Relaxed structures from a DFT study of interstitial Ar at the Lomer edge dislocation in Si (Fd-3m)

They can include metastable forms and reference structures, such as a clean host or a free molecule. Learned potentials proposed many of the starting structures, and made any amorphous part.

The defect in the dipole's cell (ArSi560, charge +2), relaxed in r2SCAN:
561
Lattice="19.118 -19.3038 -1.9265 19.1181 19.3038 1.9234 0 0 15.3992" pbc="T T T"
Si 19.204 -17.246 -0.003
Si 21.217 -15.863 -0.004
Si 17.395 -15.835 -0.003
Si 15.903 -11.669 0.001
Si 19.634 -11.732 -0.003
Si 23.469 -11.732 -0.003
Si 12.131 -11.546 0.002
Si 25.447 -10.371 -0.002
Si 10.198 -10.283 0.001
Si 14.058 -10.283 0
Si 17.791 -10.308 -0.002
Si 21.554 -10.34 -0.003
Si 8.268 -6.465 -0.001
Si 12.11 -6.465 -0.002
Si 15.822 -6.299 -0.004
Si 19.529 -6.184 -0.004
Si 23.392 -6.168 -0.001
Si 27.336 -6.062 0.01
Si 31.294 -6.064 0.01
Si 10.191 -5.23 -0.001
Si 6.486 -5.014 0
Si 13.896 -5.012 -0.002
Si 17.579 -4.803 -0.003
Si 21.396 -4.798 -0.004
Si 25.283 -4.744 0.001
Si 33.346 -4.746 0.002
Si 8.998 -1.237 -0.001
Si 11.378 -1.237 0
Si 5.413 -0.758 -0.001
Si 14.965 -0.757 -0.002
Si 1.546 -0.703 -0.001
Si 18.838 -0.702 -0.002
Si 22.715 -0.66 -0.002
Si 35.914 -0.661 -0.003
Si 26.648 -0.537 0.006
Si 31.987 -0.538 0.006
Si 29.315 -4.647 0.056
Si 18.848 -18.588 1.922
Si 17.587 -14.48 1.92
Si 21.397 -14.494 1.92
Si 19.535 -13.101 1.92
Si 23.395 -13.135 1.92
Si 15.83 -12.988 1.921
Si 10.191 -9.002 1.923
Si 14.052 -8.998 1.922
Si 17.788 -8.971 1.921
Si 21.552 -8.95 1.922
Si 25.443 -8.943 1.927
Si 29.313 -8.932 1.924
Si 8.26 -7.737 1.925
Si 12.129 -7.737 1.924
Si 15.899 -7.61 1.922
Si 19.632 -7.55 1.921
Si 23.469 -7.568 1.924
Si 27.367 -7.499 1.931
Si 10.189 -3.986 1.924
Si 6.581 -3.714 1.925
Si 13.796 -3.713 1.923
Si 17.379 -3.448 1.921
Si 21.212 -3.427 1.921
Si 25.163 -3.34 1.922
Si 33.468 -3.342 1.922
Si 29.317 -3.12 1.927
Si 8.502 -2.47 1.924
Si 11.876 -2.468 1.925
Si 4.985 -2.089 1.924
Si 15.396 -2.086 1.923
Si 19.198 -2.043 1.923
Si 23.059 -2.014 1.922
Si 35.57 -2.016 1.921
Si 27.061 -1.894 1.922
Si 31.572 -1.894 1.922
Si 7.939 1.901 1.923
Si 12.442 1.9 1.924
Si 3.941 2.026 1.923
Si 16.443 2.025 1.924
Si 20.304 2.055 1.924
Si 24.102 2.104 1.927
Si 34.53 2.107 1.923
Si 27.63 2.478 1.917
Si 31.006 2.479 1.917
Si 10.19 3.116 1.923
Si 6.044 3.348 1.923
Si 14.339 3.346 1.925
Si 18.291 3.437 1.925
Si 22.12 3.465 1.927
Si 25.71 3.725 1.923
Si 32.927 3.726 1.919
Si 29.318 3.996 1.92
Si 8.257 7.484 1.924
Si 12.13 7.483 1.924
Si 16.037 7.569 1.925
Si 19.874 7.567 1.926
Si 23.605 7.633 1.929
Si 27.377 7.758 1.926
Si 10.194 8.925 1.924
Si 14.059 8.93 1.925
Si 17.952 8.96 1.925
Si 21.717 8.992 1.927
Si 25.454 9.02 1.926
Si 23.678 13.002 1.924
Si 16.117 13.132 1.927
Si 19.976 13.115 1.924
Si 18.112 14.503 1.923
Si 21.926 14.497 1.923
Si 19.204 -17.246 3.846
Si 21.217 -15.863 3.845
Si 17.395 -15.835 3.843
Si 15.902 -11.669 3.841
Si 19.632 -11.734 3.844
Si 23.466 -11.736 3.846
Si 12.13 -11.546 3.842
Si 25.443 -10.378 3.846
Si 10.197 -10.283 3.847
Si 14.058 -10.284 3.845
Si 17.79 -10.309 3.843
Si 21.552 -10.342 3.845
Si 8.269 -6.464 3.85
Si 12.111 -6.464 3.849
Si 15.823 -6.299 3.847
Si 19.53 -6.184 3.846
Si 23.397 -6.163 3.846
Si 27.349 -6.039 3.846
Si 31.28 -6.04 3.847
Si 10.191 -5.229 3.85
Si 13.897 -5.012 3.848
Si 17.581 -4.803 3.847
Si 21.398 -4.797 3.846
Si 25.29 -4.738 3.846
Si 33.339 -4.74 3.847
Si 29.315 -4.576 3.847
Si 8.998 -1.237 3.849
Si 11.378 -1.237 3.85
Si 5.411 -0.758 3.849
Si 14.967 -0.757 3.848
Si 1.542 -0.704 3.848
Si 18.842 -0.702 3.847
Si 22.722 -0.662 3.846
Si 35.906 -0.663 3.845
Si 26.671 -0.545 3.846
Si 31.963 -0.545 3.846
Si 7.542 0.553 3.848
Si 12.837 0.552 3.849
Si 3.603 0.675 3.848
Si 16.782 0.674 3.85
Si 20.663 0.714 3.849
Si 24.537 0.769 3.848
Si 34.098 0.77 3.845
Si 28.127 1.249 3.846
Si 30.51 1.249 3.846
Si 10.192 4.575 3.848
Si 6.17 4.744 3.847
Si 14.215 4.742 3.849
Si 18.109 4.806 3.849
Si 21.922 4.82 3.849
Si 25.61 5.024 3.847
Si 33.021 5.026 3.844
Si 29.315 5.239 3.845
Si 8.231 6.037 3.848
Si 12.154 6.035 3.848
Si 16.11 6.165 3.849
Si 19.973 6.198 3.85
Si 23.683 6.313 3.849
Si 27.397 6.477 3.847
Si 31.238 6.477 3.845
Si 21.718 10.33 3.85
Si 25.45 10.305 3.848
Si 19.874 11.749 3.849
Si 23.606 11.692 3.849
Si 18.294 15.873 3.848
Si 22.119 15.852 3.848
Si 20.307 17.258 3.847
Si 6.486 -5.014 3.85
Si 17.956 10.349 3.85
Si 14.065 10.359 3.854
Si 16.039 11.732 3.851
Si 12.141 11.804 3.858
Si 18.853 -18.587 5.771
Si 17.59 -14.477 5.766
Si 21.398 -14.494 5.77
Si 19.538 -13.1 5.769
Si 23.395 -13.135 5.771
Si 15.839 -12.978 5.765
Si 10.191 -9.005 5.772
Si 14.051 -9.002 5.77
Si 17.785 -8.975 5.769
Si 21.55 -8.952 5.769
Si 25.442 -8.943 5.766
Si 29.313 -8.932 5.769
Si 8.26 -7.739 5.774
Si 12.128 -7.739 5.773
Si 15.897 -7.613 5.771
Si 19.63 -7.553 5.77
Si 23.468 -7.569 5.768
Si 27.367 -7.5 5.762
Si 10.189 -3.986 5.774
Si 6.581 -3.714 5.775
Si 13.796 -3.713 5.772
Si 17.379 -3.448 5.771
Si 21.212 -3.427 5.771
Si 25.163 -3.34 5.77
Si 33.468 -3.342 5.771
Si 29.317 -3.12 5.766
Si 8.502 -2.47 5.774
Si 11.876 -2.468 5.775
Si 4.985 -2.089 5.774
Si 15.396 -2.086 5.773
Si 19.198 -2.043 5.773
Si 23.06 -2.014 5.772
Si 35.57 -2.015 5.771
Si 27.061 -1.894 5.77
Si 31.572 -1.894 5.77
Si 7.939 1.901 5.773
Si 12.442 1.9 5.774
Si 3.941 2.026 5.772
Si 16.443 2.025 5.774
Si 20.304 2.055 5.772
Si 24.103 2.104 5.768
Si 34.53 2.107 5.765
Si 27.63 2.478 5.775
Si 31.006 2.479 5.774
Si 10.19 3.115 5.773
Si 6.044 3.348 5.772
Si 14.34 3.345 5.774
Si 18.291 3.437 5.775
Si 22.121 3.465 5.773
Si 25.71 3.726 5.773
Si 32.927 3.726 5.77
Si 29.318 3.997 5.772
Si 8.257 7.481 5.773
Si 12.131 7.48 5.773
Si 16.04 7.564 5.774
Si 19.875 7.566 5.773
Si 23.605 7.632 5.769
Si 27.377 7.758 5.767
Si 10.194 8.922 5.773
Si 14.063 8.923 5.773
Si 17.954 8.957 5.774
Si 21.718 8.992 5.772
Si 25.454 9.02 5.771
Si 23.677 13.002 5.774
Si 16.113 13.137 5.773
Si 19.975 13.116 5.774
Si 18.11 14.503 5.773
Si 21.924 14.497 5.773
Si 29.315 -4.647 7.637
Si 19.208 -17.244 7.695
Si 21.219 -15.862 7.695
Si 17.403 -15.828 7.691
Si 15.902 -11.671 7.694
Si 19.632 -11.734 7.695
Si 23.468 -11.732 7.695
Si 12.13 -11.548 7.695
Si 25.447 -10.371 7.695
Si 10.197 -10.284 7.698
Si 14.057 -10.285 7.696
Si 17.789 -10.31 7.695
Si 21.553 -10.341 7.695
Si 8.269 -6.466 7.699
Si 12.11 -6.466 7.698
Si 15.821 -6.301 7.695
Si 19.528 -6.186 7.694
Si 23.392 -6.168 7.692
Si 27.336 -6.063 7.683
Si 31.294 -6.064 7.683
Si 10.191 -5.231 7.699
Si 6.486 -5.015 7.699
Si 13.896 -5.013 7.697
Si 17.579 -4.804 7.696
Si 21.395 -4.799 7.695
Si 25.283 -4.744 7.69
Si 33.346 -4.746 7.691
Si 8.998 -1.237 7.699
Si 11.378 -1.237 7.699
Si 5.413 -0.758 7.698
Si 14.965 -0.757 7.697
Si 1.546 -0.703 7.698
Si 18.838 -0.702 7.696
Si 22.715 -0.66 7.695
Si 35.914 -0.661 7.694
Si 26.648 -0.537 7.686
Si 31.986 -0.538 7.686
Si 7.543 0.553 7.698
Si 12.836 0.553 7.699
Si 3.605 0.675 7.698
Si 16.78 0.674 7.699
Si 20.658 0.715 7.698
Si 24.525 0.778 7.693
Si 34.11 0.779 7.69
Si 28.125 1.244 7.702
Si 30.512 1.244 7.702
Si 10.192 4.575 7.698
Si 6.171 4.744 7.697
Si 14.215 4.742 7.699
Si 18.107 4.807 7.699
Si 21.919 4.823 7.695
Si 25.599 5.04 7.687
Si 33.032 5.042 7.684
Si 29.316 5.261 7.683
Si 8.231 6.037 7.698
Si 12.154 6.035 7.698
Si 16.109 6.166 7.7
Si 19.971 6.2 7.698
Si 23.674 6.323 7.693
Si 27.391 6.487 7.692
Si 31.244 6.487 7.69
Si 17.957 10.348 7.697
Si 21.72 10.326 7.698
Si 25.451 10.301 7.697
Si 14.066 10.358 7.693
Si 16.04 11.731 7.696
Si 19.876 11.747 7.698
Si 23.608 11.689 7.698
Si 12.142 11.803 7.688
Si 18.294 15.873 7.698
Si 22.119 15.852 7.698
Si 20.307 17.259 7.697
Si 29.318 -3.223 9.532
Si 18.863 -18.586 9.621
Si 17.588 -14.478 9.62
Si 21.399 -14.492 9.62
Si 19.536 -13.1 9.62
Si 23.396 -13.132 9.621
Si 15.836 -12.981 9.62
Si 10.191 -9.006 9.622
Si 14.051 -9.002 9.621
Si 17.786 -8.975 9.62
Si 21.552 -8.95 9.62
Si 25.446 -8.939 9.619
Si 29.313 -8.931 9.62
Si 8.26 -7.74 9.624
Si 12.128 -7.74 9.623
Si 15.898 -7.613 9.621
Si 19.63 -7.553 9.62
Si 23.469 -7.567 9.62
Si 27.371 -7.494 9.619
Si 10.189 -3.987 9.624
Si 6.583 -3.716 9.624
Si 13.793 -3.714 9.622
Si 17.373 -3.45 9.62
Si 21.197 -3.429 9.62
Si 33.507 -3.35 9.614
Si 25.123 -3.348 9.614
Si 8.503 -2.47 9.623
Si 11.875 -2.469 9.624
Si 4.989 -2.089 9.624
Si 15.392 -2.086 9.623
Si 19.188 -2.043 9.623
Si 23.037 -2.013 9.621
Si 35.592 -2.014 9.62
Si 26.996 -1.903 9.594
Si 31.636 -1.904 9.594
Si 7.94 1.901 9.623
Si 12.441 1.901 9.623
Si 3.943 2.027 9.622
Si 16.441 2.025 9.624
Si 20.3 2.057 9.622
Si 24.092 2.116 9.613
Si 34.541 2.119 9.609
Si 27.615 2.525 9.595
Si 31.021 2.525 9.595
Si 10.19 3.116 9.623
Si 6.045 3.349 9.622
Si 14.338 3.346 9.624
Si 18.289 3.438 9.625
Si 22.113 3.472 9.62
Si 25.689 3.749 9.612
Si 32.948 3.75 9.609
Si 29.319 4.024 9.608
Si 8.257 7.484 9.622
Si 12.131 7.483 9.622
Si 16.038 7.568 9.623
Si 19.875 7.566 9.624
Si 23.606 7.63 9.622
Si 27.377 7.756 9.62
Si 10.194 8.925 9.622
Si 14.059 8.93 9.622
Si 17.953 8.958 9.624
Si 21.719 8.991 9.624
Si 25.454 9.018 9.623
Si 23.678 13 9.623
Si 16.117 13.132 9.62
Si 19.977 13.114 9.623
Si 18.113 14.502 9.622
Si 21.926 14.496 9.623
Si 19.208 -17.244 11.547
Si 21.22 -15.861 11.546
Si 17.403 -15.828 11.55
Si 15.902 -11.671 11.547
Si 19.633 -11.734 11.545
Si 23.469 -11.731 11.546
Si 12.13 -11.548 11.547
Si 25.447 -10.37 11.546
Si 10.197 -10.284 11.549
Si 14.057 -10.285 11.547
Si 17.789 -10.31 11.546
Si 21.553 -10.34 11.545
Si 8.269 -6.466 11.549
Si 12.11 -6.466 11.548
Si 15.821 -6.301 11.546
Si 19.527 -6.186 11.545
Si 23.394 -6.165 11.545
Si 27.345 -6.052 11.546
Si 31.284 -6.054 11.546
Si 10.191 -5.231 11.549
Si 6.487 -5.015 11.55
Si 13.896 -5.013 11.547
Si 17.578 -4.804 11.546
Si 21.394 -4.798 11.546
Si 25.284 -4.739 11.545
Si 33.345 -4.741 11.546
Si 29.315 -4.619 11.547
Ar 29.315 -1.299 11.547
Si 8.999 -1.238 11.548
Si 11.378 -1.237 11.549
Si 5.416 -0.758 11.548
Si 14.962 -0.757 11.547
Si 1.554 -0.703 11.548
Si 18.831 -0.702 11.547
Si 22.699 -0.66 11.546
Si 35.93 -0.66 11.545
Si 26.591 -0.48 11.546
Si 32.042 -0.48 11.545
Si 7.545 0.554 11.548
Si 12.835 0.553 11.549
Si 3.609 0.676 11.548
Si 16.776 0.675 11.549
Si 20.648 0.716 11.549
Si 24.488 0.801 11.548
Si 34.147 0.803 11.544
Si 28.082 1.357 11.545
Si 30.554 1.356 11.545
Si 10.192 4.576 11.548
Si 6.171 4.745 11.547
Si 14.214 4.743 11.549
Si 18.107 4.808 11.549
Si 21.921 4.822 11.549
Si 25.603 5.036 11.547
Si 33.027 5.037 11.544
Si 29.316 5.251 11.545
Si 8.231 6.039 11.547
Si 12.153 6.037 11.548
Si 16.108 6.168 11.549
Si 19.972 6.199 11.55
Si 23.678 6.32 11.549
Si 27.394 6.483 11.547
Si 31.241 6.483 11.545
Si 17.956 10.349 11.548
Si 21.72 10.326 11.549
Si 25.451 10.301 11.547
Si 14.063 10.363 11.546
Si 16.039 11.734 11.548
Si 19.876 11.747 11.548
Si 23.608 11.689 11.548
Si 12.137 11.809 11.545
Si 18.309 15.872 11.548
Si 22.125 15.85 11.548
Si 20.317 17.259 11.546
Si 18.853 -18.587 13.471
Si 17.591 -14.476 13.475
Si 21.4 -14.492 13.471
Si 19.538 -13.099 13.472
Si 23.397 -13.132 13.471
Si 15.84 -12.978 13.476
Si 10.191 -9.005 13.473
Si 14.051 -9.003 13.472
Si 17.785 -8.975 13.471
Si 21.552 -8.95 13.47
Si 25.445 -8.939 13.472
Si 29.313 -8.931 13.472
Si 8.26 -7.739 13.475
Si 12.128 -7.739 13.474
Si 15.898 -7.613 13.472
Si 19.63 -7.552 13.471
Si 23.469 -7.567 13.471
Si 27.371 -7.494 13.473
Si 10.188 -3.987 13.473
Si 6.583 -3.715 13.474
Si 13.794 -3.714 13.472
Si 17.373 -3.449 13.47
Si 21.198 -3.428 13.47
Si 33.507 -3.351 13.477
Si 25.124 -3.348 13.476
Si 8.502 -2.47 13.474
Si 11.875 -2.469 13.474
Si 4.989 -2.089 13.473
Si 15.392 -2.086 13.473
Si 19.189 -2.042 13.473
Si 23.038 -2.012 13.471
Si 35.592 -2.013 13.47
Si 26.996 -1.903 13.498
Si 31.637 -1.904 13.498
Si 7.94 1.901 13.473
Si 12.441 1.901 13.473
Si 3.944 2.027 13.473
Si 16.441 2.025 13.474
Si 20.3 2.057 13.474
Si 24.092 2.117 13.482
Si 34.541 2.119 13.479
Si 27.615 2.525 13.496
Si 31.022 2.525 13.495
Si 10.19 3.117 13.473
Si 6.045 3.349 13.472
Si 14.338 3.347 13.474
Si 18.288 3.439 13.475
Si 22.113 3.472 13.48
Si 25.689 3.749 13.482
Si 32.948 3.75 13.479
Si 29.319 4.024 13.483
Si 8.257 7.485 13.472
Si 12.13 7.483 13.473
Si 16.037 7.569 13.474
Si 19.875 7.566 13.475
Si 23.606 7.63 13.475
Si 27.377 7.755 13.472
Si 10.194 8.926 13.473
Si 14.058 8.932 13.473
Si 17.953 8.959 13.474
Si 21.719 8.991 13.475
Si 25.454 9.018 13.473
Si 23.679 13 13.473
Si 16.115 13.136 13.473
Si 19.978 13.114 13.473
Si 18.114 14.502 13.473
Si 21.927 14.496 13.473
Si 29.318 -3.223 13.56
Si 7.543 0.553 15.398
Si 12.836 0.553 15.398
Si 3.605 0.675 15.398
Si 16.78 0.674 15.399
Si 20.658 0.715 15.399
Si 24.525 0.778 15.402
Si 34.11 0.779 15.399
Si 28.125 1.244 15.388
Si 30.512 1.244 15.389
Si 10.192 4.576 15.398
Si 6.171 4.745 15.397
Si 14.214 4.743 15.399
Si 18.106 4.808 15.4
Si 21.918 4.824 15.404
Si 25.599 5.04 15.407
Si 33.032 5.042 15.404
Si 29.316 5.261 15.407
Si 8.231 6.039 15.398
Si 12.153 6.037 15.398
Si 16.107 6.168 15.399
Si 19.97 6.201 15.402
Si 23.674 6.324 15.405
Si 27.391 6.487 15.402
Si 31.244 6.487 15.4
Si 17.956 10.349 15.399
Si 21.72 10.326 15.4
Si 25.451 10.301 15.398
Si 14.063 10.363 15.4
Si 16.038 11.734 15.398
Si 19.876 11.747 15.399
Si 23.608 11.689 15.399
Si 12.138 11.809 15.4
Si 18.308 15.872 15.397
Si 22.125 15.851 15.398
Si 20.317 17.259 15.396
